We ran r2SCAN+rVV10 on Ag2HgGeTeS3 (P1) and found that its net magnetic moment is 0.00 μB per atom.
When tetragonal ZrOS is calculated with r²SCAN, the electronic permittivity by r2SCAN is 9.23.
We ran r²SCAN on Dy2Cu12Ga5 (R-3m, #166) and found that its formation energy is -0.24 eV per atom.
When spiroffite (Mn2Te3O8) is calculated with r2SCANh, the calculated least direct gap is 3.39 eV, the density is 5.05 g/cm³ and the energy above competing phases is -12 meV/atom.
We ran r²SCAN on a Be_i center in Zr2Ti2GaC3 (P63/mmc, #194) and found that its binding energy of one added Be atom is 0.22 eV, its volume that one added Be atom takes up is 2.4 Å³ and its change of the cell's net moment with one Be atom added is 0.00 μB.
When ThTaN3 (Pnma, #62) is calculated with r²SCAN, the calculated least direct gap is 0.96 eV.
We ran HSE06 on Mg4Ti5MoO16 (P1, #1) and found that its calculated band gap is 2.21 eV.
We ran PBEsol on the (011) face of Ca7Mg(O2)8 (P1, #1) and found that its surface energy is 0.69 J/m².
When beta-Sr2SiO4 (P21/c, #14) is calculated with HSE06, the least vertical distance from the electrons' band to the next, near its edge, in HSE06, up to 5 eV is 1.06 eV.
When Cu2NiO3 (Pmmn, #59) is calculated with r2SCAN, with faces that a learned potential relaxed and DFT didn't, the formation energy of a 5 nm particle, from slabs that a learned potential relaxed and DFT didn't is -0.759 eV per atom.
When YSc5N6 (C2/m, #12) is calculated with r²SCAN, the density is 4.61 g/cm³, the energy above competing phases is 39 meV/atom and the cohesive energy is 6.52 eV/atom.
When Ti4N (Cmmm, #65) is calculated with r2SCAN+rVV10, the net magnetic moment is 0.00 μB per atom.
We ran TASK on Al2GeSe (I-42d, #122) and found that its calculated excess of the least direct gap over the band gap in TASK is 0.22 eV.
We ran r2SCAN+rVV10 on YTiSi (P4/nmm, #129) and found that its density is 4.45 g/cm³, its energy above competing phases is -32 meV/atom, its cohesive energy is 5.45 eV/atom and its states at Fermi level is 0.40 per eV per atom.
When Ca8Mg8(NO4)(AsO4)7F8 (C2) is calculated with r2SCAN, harmonic, the lowest optical phonon at Γ (negative if imaginary) by r2SCAN is 52 cm⁻¹, the highest phonon at Γ without the LO shift by r2SCAN is 950 cm⁻¹, the lowest phonon among the waves that double the cell (negative if imaginary) by r2SCAN is 42 cm⁻¹, the most imaginary phonon (negative, or 0 if there is none) by r2SCAN is 0 cm⁻¹, the top of the phonon spectrum by r2SCAN is 961 cm⁻¹ and the mean phonon frequency by r2SCAN is 389 cm⁻¹.
We ran r2SCAN+rVV10 on Hg4CdSe5 (I-4m2) and found that its density is 7.52 g/cm³, its energy above competing phases is 21 meV/atom and its cohesive energy is 2.09 eV/atom.